gas-phase bond cleavage in TiOCl⁻ yielding TiCl + O⁻ by ωB97M-V//ωB97X-D3(BJ) (remark: not checked against measurements; unsure, as CCSD(T) disagrees) → dissociation energy at 0 K 6.84 eV
gas-phase dissociation InCl3(PMe3)⁺ (in loosely held pieces) → InCl2(PMe3)⁺ + Cl by ωB97M-V//ωB97X-D3(BJ) (remark: not checked against measurements) → dissociation energy at 0 K 1.53 eV
gas-phase dissociation Zr(tBu)Cl3⁻ → Zr(tBu)Cl2 + Cl⁻ by ωB97M-V//ωB97X-D3(BJ) (remark: not checked against measurements) → dissociation energy at 0 K 2.70 eV
gas-phase dissociation W(OMe)3⁺ → W(OMe)2 + OCH3⁺ (rearranged) by ωB97M-V//ωB97X-D3(BJ) (remark: not checked against measurements; a ground state's spin is unsure) → dissociation energy at 0 K 5.24 eV
reaction ZrF2(OH)2⁺(g) → ZrF(OH)2(g) + F⁺(g) by ωB97M-V//ωB97X-D3(BJ) (remark: not checked against measurements) → dissociation energy at 0 K 12.86 eV
dissociation of gas-phase AlH2(OH2)⁺ into AlH(OH2)⁺ and H by ωB97M-V//ωB97X-D3(BJ) (remark: not checked against measurements) → dissociation energy at 0 K 3.57 eV
gas-phase dissociation ZnEtBr⁺ → ZnEt + Br⁺ by ωB97M-V//ωB97X-D3(BJ) (remark: not checked against measurements) → dissociation energy at 0 K 6.36 eV
gas-phase fragmentation of the TaO2H⁻ anion to TaO2⁻ and atomic hydrogen by ωB97M-V//ωB97X-D3(BJ) (remark: not checked against measurements) → dissociation energy at 0 K 3.02 eV
gas-phase fragmentation of the BOF⁻ anion to BO⁻ and atomic fluorine by ωB97M-V//ωB97X-D3(BJ) (remark: not checked against measurements; the ion is at best metastable) → dissociation energy at 0 K 4.23 eV
dissociation of gas-phase N2O⁺ into NO⁺ and N, parent molecule: nitrous oxide by ωB97M-V//ωB97X-D3(BJ) (remark: not checked against measurements) → dissociation energy at 0 K 1.51 eV
the gas-phase dissociation OsOF4⁻ → OsOF3⁻ + F by ωB97M-V//ωB97X-D3(BJ) (remark: not checked against measurements) → dissociation energy at 0 K 3.61 eV
gas-phase dissociation SeCl(OiPr)⁺ → Se(OiPr) + Cl⁺ by ωB97M-V//ωB97X-D3(BJ) (remark: not checked against measurements; the ion is at best metastable) → dissociation energy at 0 K 7.17 eV
gas-phase dissociation Co(allyl)⁺ → Co + allyl⁺ by ωB97M-V//ωB97X-D3(BJ) (remark: not checked against measurements; spin-contaminated) → dissociation energy at 0 K 3.38 eV
gas-phase dissociation SiBr(NMe2)⁺ → Si(NMe2) + Br⁺ by ωB97M-V//ωB97X-D3(BJ) (remark: not checked against measurements) → dissociation energy at 0 K 7.01 eV
gas-phase dissociation SnMe3(NHtBu)⁺ → SnMe3⁺ + NHtBu by ωB97M-V//ωB97X-D3(BJ) (remark: not checked against measurements) → dissociation energy at 0 K 2.05 eV
RuI(CO)3⁻(g) → RuI(CO)2⁻(g) + CO(g) by ωB97M-V//ωB97X-D3(BJ) (remark: not checked against measurements; unsure, as CCSD(T) disagrees) → dissociation energy at 0 K 1.34 eV
gas-phase fragmentation of the GaH2(PH3)⁻ anion to GaH(PH3)⁻ and atomic hydrogen by ωB97M-V//ωB97X-D3(BJ) (remark: not checked against measurements) → dissociation energy at 0 K 2.75 eV
reaction GeH3Br⁺(g) → GeH2Br(g) + H⁺(g) by ωB97M-V//ωB97X-D3(BJ) (remark: not checked against measurements) → dissociation energy at 0 K 6.75 eV
gas-phase dissociation SnH2(py)⁻ → SnH(py)⁻ + H, py: pyridine by ωB97M-V//ωB97X-D3(BJ) (remark: not checked against measurements; a ground state's spin is unsure; spin-contaminated) → dissociation energy at 0 K 2.69 eV
gas-phase bond cleavage in SiF(OH)⁻ yielding Si(OH) + F⁻ by ωB97M-V//ωB97X-D3(BJ) (remark: not checked against measurements; more diffuse functions might bind the anion more; the ion is at best metastable) → dissociation energy at 0 K 3.10 eV
gas-phase dissociation SiH(NsBu2)⁺ → Si(NsBu2) + H⁺ by ωB97M-V//ωB97X-D3(BJ) (remark: not checked against measurements) → dissociation energy at 0 K 9.14 eV
gas-phase dissociation AlEtCl2⁻ → AlCl2 + C2H5⁻ by ωB97M-V//ωB97X-D3(BJ) (remark: not checked against measurements) → dissociation energy at 0 K 4.38 eV
the gas-phase dissociation Ta(SH)5⁻ → Ta(SH)4⁻ + SH by ωB97M-V//ωB97X-D3(BJ) (remark: not checked against measurements; a ground state's spin is unsure; spin-contaminated) → dissociation energy at 0 K 3.64 eV
reaction SiH2F⁺(g) → SiH2(g) + F⁺(g) by ωB97M-V//ωB97X-D3(BJ) (remark: not checked against measurements) → dissociation energy at 0 K 14.73 eV